Ru (space group P63/mmc), free-standing 0.68 nm thick (11-20) film, 5 atomic layers, with 5 O atoms/nm² adsorbed in an ordered layer on the top face
functional: RPBE on rescaled r2SCAN geometries
remark: not checked against measurements
surface binding energy per adsorbed O atom with respect to ½ O₂ (negative if favourable, not ZPE-corrected): -2.20 eV

reaction Pt(CH3)3(Cp)* → Pt(CH3)3* + (Cp)* on Si-terminated PtSi(011) (axes b < a < c) precovered with 2.5 H per nm², surface cell area 1.58 nm²
functional: optB88-vdW//rev-vdW-DF2
remark: the same calculation in rev-vdW-DF2 missed its lab check on clean surfaces' barriers; the path may rise further; any barrier to entering the layer is left out; only an estimate, as no saddle converged
transition-state energy referenced to the vapour-phase reactant: -0.58 eV

baddeleyite (ZrO₂), pair made of zirconium-site strontium and zirconium-site niobium, most stable configuration of each charge state
functional: HSE06 hybrid DFT
remark: not checked against measurements
lowest principal value of the elastic dipole tensor for q = -1, EF = E_VBM (positive = expansive): 8.1 eV
P2 (principal elastic dipole components ordered P1 ≤ P2 ≤ P3, positive = expansive), q = -1, EF = E_VBM: 10.3 eV
maximum eigenvalue of the elastic dipole tensor Pij for q = -1 and EF = E_VBM (positive = expansive): 17.8 eV

C2H5 adsorbed on Al-terminated Al3Ta(110) precovered with 4.3 C2H5 per nm², 1.4 nm² cell
functional: r2SCAN+rVV10//rev-vdW-DF2
remark: the same calculation in rev-vdW-DF2 missed its lab check on clean surfaces
formation energy relative to CH₄(g) and H₂(g): 1.55 eV
E_ads − E_ads(clean surface), positive if weaker: 0.37 eV

RuSi (space group Pm-3m), substrate-free layer, 1.86 nm thick, parallel to the (110) plane, number of atomic layers: 9, T: 300 K, transport axis: [1-10]
functional: PBEsol + non-self-consistent spin-orbit coupling on rescaled r2SCAN geometries
remark: not checked against measurements
width-normalized ballistic conductance at ΔEF = -0.2 eV: 11.2 G₀/nm
width-normalized ballistic conductance at ΔEF = -0.1 eV: 10.8 G₀/nm
width-normalized ballistic conductance at ΔEF = +0.1 eV: 9.38 G₀/nm
width-normalized ballistic conductance at ΔEF = +0.2 eV: 8.37 G₀/nm

hydroxylated wurtzite ZnO(0001), with 5.6 bridging OH per nm², Al atom (in C4H10Al; bonded to 2 C, and to 2 O of the surface) of reacted AlEt3 (split into C4H10Al (on O) and C2H5 (on Zn)), coverage 0.92 per nm²
functional: r2SCAN+rVV10
remark: the slab has an unscreened polarization field; other products may be lower
shortest Al–C bond length: 1.97 Å
largest bond length d(Al–C): 2.07 Å
shortest Al–O_surf bond distance: 1.77 Å
longest adsorbate–surface Al–O bond: 1.81 Å
height above the topmost non-hydrogen atom of the adsorbate-free surface: 1.4 Å

exchange reaction AlH(CH₃)₂(g) + SiH₄(g) → AlH₂(CH₃)(g) + SiH₃CH₃(g)
functional: transition-state theory with Eckart tunneling on PW6B95-D3(BJ)//ωB97X-D3(BJ)
remark: not checked against measurements
log10(k∞/cm³ molecule⁻¹ s⁻¹) at 100 °C: -26.1
log10(k∞/cm³ molecule⁻¹ s⁻¹) at 200 °C: -23.5
log10(k∞/cm³ molecule⁻¹ s⁻¹) at 300 °C: -21.7
log10(k∞/cm³ molecule⁻¹ s⁻¹) at 400 °C: -20.5

detachment of the dmap ligand from AlH(dmap)* on Ni₂Al₃(10-11) (Al-terminated), dmap: 1-dimethylamino-2-propoxide
functional: RPBE//rev-vdW-DF2
remark: DFT didn't follow the whole path
activation energy from the adsorbed reactant: 0.95 eV

amorphous Ga2O3, Ga atom (neighbours O at 1.84, 1.86, 1.90 and 1.93 Å; nearest metal Ga at 2.84 Å; 2.55 Å from the defect) at an O vacancy (charge +2; the missing O was bonded to 3 Ga; nearest metals Ga at 2.3 Å, Ga at 2.3 Å, Ga at 2.5 Å, Ga at 3.1 Å and Ga at 3.1 Å)
functional: HSE06 ΔSCF on r2SCAN geometries
remark: not checked against measurements; a learned potential made the glass; without the cell's charged background, about 0.2 eV higher per unit of positive charge
Ga 2p chemical shift in binding energy, referenced to the average of all Ga sites in the defect-free film: 0.70 eV

reaction Rh(C2H4)2(acac)* → Rh(C2H4)(acac)* + C2H4* on Rh(111) precovered with 1.3 acac per nm², 1.57 nm² cell, acac: acetylacetonate
functional: RPBE//rev-vdW-DF2
remark: DFT didn't follow the whole path; the reactant is unbound in this method, so this means little
activation energy from the adsorbed reactant: 0.58 eV

amorphous Ga-Zn-O with Ga:Zn = 1:5, O atom (bonded to 4 Zn; 3.86 Å from the defect) at interstitial H (charge -1; as a hydroxyl; nearest metals Zn at 2.5 Å, Zn at 2.5 Å, Zn at 2.8 Å, Zn at 2.9 Å and Ga at 3.0 Å)
functional: r2SCAN meta-GGA
remark: such values missed their lab check; a learned potential made the glass; metals trap two of the electrons, and in HSE06 such forms are almost never as stable as charge +1; includes a lasting rearrangement of the glass
¹⁷O quadrupole coupling constant (C_Q): 3.12 MHz
quadrupolar asymmetry parameter ηQ: 0.23

product adduct in the gas-phase ligand-exchange reaction of GaHF₂ with SiH₄ to give GaH₂F and SiH₃F, singlet state
functional: PBE0-D3(BJ)//ωB97X-D3(BJ)
remark: not checked against measurements
enthalpy relative to the separated reactants at 298 K: -68.4 kJ/mol

sapphire (Al₂O₃), pair made of aluminum-site zinc and aluminum-site germanium, charge +1, spin 1/2, about C1 symmetry, nucleus: Ge with 6 O at 1.81 to 1.96 Å, part of the defect, 3.22 Å from the atom with the most spin
functional: PBEsol on HSE06 geometries
remark: the isotropic part lacks core polarization
isotropic ⁷³Ge hyperfine constant: 0.78 MHz
⁷³Ge axial hyperfine parameter b (defined by A∥ = a + 2b): -0.03 MHz

tetragonal SrTiO₃, titanium-site molybdenum, net spin moment: 0 μB for charge +2, 1 μB for charge +1
functional: DD-r2SCAN + one-dimensional multiphonon theory with HSE06 coupling
remark: the carrier changes its orbital on the way; depends on the cell's size; may include a distortion of the host itself; from an extrapolated curve; such values missed their lab check badly, and real capture can be far faster
direct multiphonon electron capture cross-section at 300 K, charge state +2: 3.6e-14 cm²

heterobilayer of PtSSe over SnS₂, stacked AbC BaC, with atomic planes S, Pt, Se from the bottom up in the upper layer, bottom-up stacking notation, uppercase anions, strained into a commensurate 1×1 cell
functional: rev-vdW-DF2
remark: not checked against measurements
potential step (top vacuum minus bottom vacuum): 485.4 mV
interlayer shear mode (SM) frequency for rigid layers: 20.4 cm^-1
interlayer breathing mode of rigid layers: 29.4 cm^-1

CH2 adsorbed on Mo(110) precovered with 1.1 PhMe per nm², surface cell area 1.75 nm²
functional: optB88-vdW//rev-vdW-DF2
remark: the same calculation in rev-vdW-DF2 missed its lab check on clean surfaces
formation energy relative to CH₄(g) and H₂(g): 0.28 eV

gaseous BMe2(SMe), name: (methanethiolato)dimethylborane
functional: binary-encounter-Bethe (BEB) theory on Hartree-Fock orbitals with an ωB97M-V threshold
remark: this method missed its lab check
maximum total electron ionization cross section σ_max: 14.2 Å²

interstitial oxygen close to the interface of a-HfO₂ on 1L WSe₂, 6.8 Å into the amorphous HfO2 from interface 2, bonded to 2 Hf + 1 O at charge 0, bonded to 3 Hf at charge -2, Fermi level at the VBM of monolayer WSe2, against O2 molecules
functional: HSE06+D3(BJ)
remark: one site in one model; not checked against measurements
E^f (q = 0): 0.71 eV

amorphous In-Zn-O with In:Zn = 5:1, O atom (bonded to 4 In at 2.14 to 2.26 Å), quenched structure 6, no defects
functional: r2SCAN meta-GGA
remark: such values missed their lab check; a learned potential made the glass
¹⁷O quadrupole coupling constant (C_Q): 2.53 MHz
quadrupolar asymmetry parameter ηQ: 0.67

amorphous In-Zn-O with In:Zn = 1:2, Zn atom (bonded to 4 O; to 5 O without the defect; 2.59 Å from the defect) at interstitial H (charge -1; as a hydroxyl; nearest metals Zn at 2.5 Å, Zn at 2.6 Å, Zn at 2.7 Å, Zn at 2.8 Å and Zn at 2.9 Å)
functional: r2SCAN meta-GGA
remark: not checked against measurements; a learned potential made the glass; it may ionize in a larger cell; metals trap two of the electrons, and in HSE06 such forms are almost never as stable as charge +1; includes a lasting rearrangement of the glass; without the cell's charged background, about 0.2 eV higher per unit of positive charge; with the core hole its sign may differ
initial-state chemical shift of the Zn 1s binding energy from its mean in the defect-free film: 0.31 eV
ΔEB(Zn 1s, initial state) with respect to the same site in the defect-free cell: 0.33 eV

Pd on Zr's site in amorphous Ni50Zr50, mean over sites
functional: r2SCAN meta-GGA
remark: not checked against measurements; a learned potential made the glass; only 2 sites gave a value
E_f of the substitutional defect relative to bulk Pd and bulk Zr: -0.53 eV

amorphous In-Ga-Zn oxide (In:Ga:Zn = 2:3:1), Ga atom (bonded to 4 O; 3.74 Å from the defect) at an O vacancy (charge +2; the missing O was bonded to 1 In and 2 Ga; nearest metals Ga at 2.0 Å, In at 2.0 Å, Ga at 3.0 Å, Ga at 3.1 Å and Ga at 3.5 Å)
functional: LAK on r2SCAN geometries
remark: such values missed their lab check; a learned potential made the glass
nuclear quadrupole coupling constant C_Q of ⁷¹Ga: -18.9 MHz

Ni on a Sc site at the Σ3 (112)[1-10] symmetric tilt grain boundary of L1_2-ordered Al₃Sc, one solute per 1.64 nm² of GB, occupying the Sc site that is most compressed
functional: r2SCAN meta-GGA
remark: not checked against measurements
ΔE_seg from a substitutional site in bulk Al₃Sc (negative = attractive): -1.12 eV

monoclinic (P21/c) HfO2 with Mg on 6.25% of the cation sites and Mo on 6.25% of the cation sites, stress-free, one quasi-random Hf28Mg2Mo2O64 cell
functional: r2SCAN meta-GGA
remark: not checked against measurements
ε∞ (mean): 4.76